InGaZnO$_{4}$ (amorphous, low density, 5.53 g/cm³), H atom (neighbours In at 1.68 Å (which has 3 O); nearest O at 2.36 and 2.58 Å) at an O vacancy with one H 2.4 Å away (charge 0; as H on metal; the missing O was bonded to 2 In and 1 Zn; the metals nearest to the vacant site are In at 1.9 Å, In at 2.3 Å, Zn at 2.4 Å, In at 3.2 Å and Zn at 3.3 Å) by LAK on r2SCAN geometries (remark: not checked against measurements; a learned potential made the glass; this form is never the stable one in HSE06) => isotropic ¹H hyperfine coupling 80.6 MHz, principal ¹H hyperfine value (smallest in size) 79.3 MHz, principal ¹H hyperfine value (middle in size) 79.6 MHz, principal ¹H hyperfine value (largest in size) 83.1 MHz
otherwise H-covered Si(001)-2×1, band of the twist of GeH2 bonded to two Ge (one mode per cell) at the reacting site after the step Ge2H6(g) → Ge2H5* + H* (at the two atoms of one dimer (bare Ge and bare Ge)), 2.4 nm² cell by r2SCAN+rVV10 (remark: the product may have lower forms) => share of the named motion in the band 69 %
gas-phase dissociative electron attachment e⁻ + SbMe2(tBu) → SbMe(tBu) + CH3⁻ by PBE0-D3(BJ)//ωB97X-D3(BJ) (remark: not checked against measurements) => thermochemical threshold energy at 0 K 2.55 eV
Mg1 O1, Ga–Ga complex (Ga$_\text{Mg}$–Ga$_\text{Mg}$), charge-state-specific ground-state geometry by DFT-HSE06 (remark: not checked against measurements) => lowest principal value of the elastic dipole (positive if it expands the crystal) (charge 0) 11.1 eV, middle principal value of the elastic dipole (positive if it expands the crystal) (charge 0) 13.1 eV, highest principal value of the elastic dipole (positive if it expands the crystal) (charge 0) 14.7 eV
H-passivated Ge(110), reaction Si2H6(g) + H* → Si2H5* + H2(g) (exchange with a surface group; the molecule's Si atom gives one of its own H atoms to the leaving group, and takes the surface's) at a surface Ge atom, in-plane supercell area 1.36 nm² by r2SCAN+rVV10 (remark: not checked against measurements) => activation barrier (from the adsorbed state) 2.10 eV, transition-state energy (relative to the separated reactants) 1.88 eV, reverse barrier (from the adsorbed products) 2.28 eV, overall barrier (largest rise from any state to a later one, desorption included) 2.10 eV
ZnEt2 adsorbed on fluorinated α-Al2O3(1-102), with 8.2 terminal F and 8.2 bridging F per nm², 0.82 intact molecules per nm² by r2SCAN+rVV10 (remark: not checked against measurements; the surface is metastable, as it has a lower form; at best metastable, as a reacted form is lower in r2SCAN+rVV10) => adsorption energy (negative if bound) -0.52 eV
initially bare Ta(110), after adsorbing 19.6 Cl per nm², removal of one surface atom as TaCl5(g), 0.92 nm² cell by rev-vdW-DF2//r2SCAN+rVV10 (remark: not checked against measurements; a rebuilt layer, which a real surface needn't reach; an upper bound) => removal energy (at the easiest site found, with any ligands taken from the surface) -1.44 eV
W_Si point defect near the Si$_{4}$O$_{5}$N$_{2}$/Si(001) interface, site in the amorphous Si$_{4}$O$_{5}$N$_{2}$ film, 1.4 Å off interface 2, bonds to 1 nitrogen and 3 oxygen by DFT-r2SCAN (remark: one site in one model; includes a wider rearrangement of the stack; its rebonding leaves an atom further out short of a bond; the same calculation in HSE06 missed its lab check) => effective correlation energy U (charge 0) 0.04 eV, effective correlation energy U (charge -1) 0.76 eV
C (space group Fd-3m), Se on C's site, net spin 1 μB at charge +1 and 0 μB at charge 0 by HISS (remark: such values missed their lab check) => emission width at 0 K (electron capture at charge +1) 0.34 eV, emission width at 0 K (hole capture at charge 0) 0.36 eV
non-crystalline In-Zn oxide of metal composition In:Zn = 1:3, Zn atom (bonded to 4 O; 3.63 Å from the defect) at an O vacancy holding one H (charge -1; as H on metal; the missing O was bonded to 2 In and 2 Zn; nearest metals Zn at 2.1 Å, In at 2.2 Å, In at 2.3 Å, Zn at 2.8 Å and Zn at 3.0 Å) by DFT-r2SCAN (remark: such values missed their lab check; a learned potential made the glass; it may ionize in a larger cell; metals trap two of the electrons, and in HSE06 such forms are almost never as stable as charge +1) => quadrupole coupling C_Q of ⁶⁷Zn 22.3 MHz, field-gradient asymmetry η 0.18
V_O + 2H defect close to the β-Ga$_{2}$O$_{3}$(-201)/amorphous SiO$_{2}$ interface, 1.0 Å into β-Ga$_{2}$O$_{3}$ from interface 1 by TASK (remark: one site in one model; the passivant doesn't stay bonded at the defect; its depth differs with its charge; the same calculation in HSE06 missed its lab check) => transition level above valence band of β-Ga2O3 (+2/0) 2.71 eV
C49-TiSi$_{2}$(021), Si-terminated, with one Si at 5.1 Å depth replaced by Mg, cell axes ordered a < c < b by BEEF-vdW on rescaled rev-vdW-DF2 geometries (remark: the same calculation in rev-vdW-DF2 missed its lab check on pure metals; the real surface would probably be partly covered by its own adatoms) => substitution energy (Mg taken from solid Mg, Si returned to solid Si) 1.16 eV
gas-phase reaction Ru(EtCp)(dmpd) + Si(NH2)4 → Ru(dmpd)(NH2) + Si(NH2)3(cyclo[C(CH2CH3)CHCHCHCH]), second reactant: a molecular model of an amino group; surface modeled: silicon nitride; dmpd: 2,4-dimethylpentadienyl by PW6B95-D3(BJ)//ωB97X-D3(BJ) (remark: not checked against measurements; another of the model's groups binds in the highest saddle, which may lie too low; a lower saddle may exist) => transition-state enthalpy at 298 K (relative to the separated reactants, singlet path, step 1 of 2) 192.2 kJ/mol
monoclinic HfO$_{2}$ (space group P2$_{1}$/c, no. 14), Lu–S complex (Lu$_\text{Hf}$–S$_\text{O}$), charge-state-specific ground-state geometry by DD-r2SCAN (remark: not checked against measurements) => lowest principal value of the elastic dipole (positive if it expands the crystal) (charge +1, Fermi level at the valence band top) 13.3 eV, middle principal value of the elastic dipole (positive if it expands the crystal) (charge +1, Fermi level at the valence band top) 18.8 eV, highest principal value of the elastic dipole (positive if it expands the crystal) (charge +1, Fermi level at the valence band top) 26.2 eV
transition state in the aqueous oxidation of the Si-Si bond of Si(SiH3)(OH)2-SiH3 (a cluster model of silicon) by H2SO5, 3 further explicit waters, etchant at 1 mol/L, its parts already together, one-step oxidation; at this point: 2 Si-O bonds form, Si-Si breaks, O-O breaks and 2 H transfers by B3LYP-D4/C-PCM => Si-Si distance (bond to the leaving group) 2.397 Å, magnitude of the imaginary frequency 169 cm-1, Si-O distance (forming bond) 1.930 Å, angle between the forming bond and the bond to the leaving group 78 degrees
Al–CH$_{3}$CH(CH$_{2}$)CH$_{3}$ bond cleavage in Al(CH$_{3}$CH(CH$_{2}$)CH$_{3}$)(EtCp)*, giving Al(EtCp)* and CH$_{3}$CH(CH$_{2}$)CH$_{3}$*, on Al/Ru-terminated RuAl(110) by RPBE//rev-vdW-DF2 (remark: an adsorbate's ring lies on the surface, and has nearly left its metal) => activation barrier from the adsorbed reactant 0.65 eV
Ru (space group P63/mmc), B-H pair (interstitial B and interstitial H), 96-site supercell, 5.15 Å apart, sharing no host neighbours, B beside 6 Ru, H beside 6 Ru by RPBE on rescaled r2SCAN geometries (remark: not checked against measurements) => binding energy (positive if they attract) -0.002 eV
non-crystalline SiOCN with 11 atom % H (represented by Si$_{40}$O$_{40}$N$_{18}$C$_{10}$H$_{14}$), one He atom, at one cell's bottleneck, in a ring of 8 Si, 2 C, 1 N and 5 O atoms, centred 2.14 Å from the nearest atom of the undisturbed glass, closest contact He to H 2.19 Å by PBE0-D3(BJ) on r2SCAN+rVV10 geometries (remark: not checked against measurements; the glass is a bond-switching model) => barrier to permeation (highest point of the easiest path through the glass, relative to the free gas) 0.25 eV, barrier to diffusion (highest point of the easiest path through the glass, relative to the lowest site) 0.30 eV
CO$_{2}$(ads) on freestanding ML-WS$_{2}$, 0.72 intact molecules per nm² by r2SCAN+rVV10 => shortest nonbonded distance from adsorbate C to surface S 3.42 Å, largest change in C-O bond length on adsorption 0.001 Å
wurtzite GaN (space group P63mc), Mn on Ga's site next to a vacancy of Ga, charge +2, spin 5/2, about Cs symmetry, nucleus: Ga with 4 N at 1.93 to 1.94 Å, 5.57 Å from the atom with the most spin, mean of 2 alike by DD-PBE0 on HSE06 geometries (remark: a state with opposed spins is lower; the ground state is unsure; the isotropic part lacks core polarization) => isotropic ⁶⁹Ga hyperfine coupling a -20.5 MHz, axial ⁶⁹Ga hyperfine coupling b (A∥ = a + 2b) -0.28 MHz
N on O's site with added H near the interface of amorphous Al2O3 on β-Ga2O3(-201), 3.3 Å into the β-Ga2O3 from interface 1 by HISS (remark: one site in one model; shallow levels aren't counted; the passivant doesn't stay bonded at the defect; includes a wider rearrangement of the stack; a more oxidized form may be more stable; a charge that is stable in HSE06 wasn't tried in r2SCAN; its depth differs with its charge) => stable charge with the Fermi level at the VBM of β-Ga2O3 6 e, stable charge with the Fermi level at the CBM of β-Ga2O3 0.00 e
cubic ordered AlSb₀.₇₅As₀.₂₅ (space group P-43m, #215), bismuth substitutional on aluminum, an ordered alloy by DD-RSH-CAM => zero phonon line (electron capture at charge +1) 0.84 eV, relaxation energy (electron capture at charge +1) 0.11 eV, mean phonon energy (electron capture at charge +1) 28 meV, lower bound on the Huang Rhys factor (electron capture at charge +1) 3.8, classical barrier to nonradiative capture (electron capture at charge +1) 1.28 eV, emission peak if radiative (electron capture at charge +1) 0.74 eV
cluster of 6 Ni atoms on the clean rutile TiO$_{2}$(110) surface, most stable configuration found, no reaction with the surface by r2SCAN+rVV10 (remark: this method missed its lab check; depends on the slab's thickness) => binding energy per atom against isolated adatoms (positive if bound) 0.76 eV, energy to detach one atom as an isolated adatom 1.03 eV, energy per atom relative to the bulk metal 1.45 eV, binding energy per atom against free atoms (positive if bound) 3.40 eV, energy to split into adsorbed clusters of 4 and 2 atoms 1.64 eV, energy to split into adsorbed clusters of 3 and 3 atoms 1.67 eV
4H-SiC (space group P63mc), Pt on C's site, 4H polytype, quasi-cubic (k) C site, charge +2 by PBEsol (partly with r2SCAN force constants) + T-matrix (remark: not checked against measurements; the defect's scattering is probably a little low; a charged defect's resonance can depend on the cell's size; from a small supercell, whose images affect the defect strongly) => lowest resonant phonon-scattering frequency (sharp or broad, from the scattering phase shifts) 1.8 THz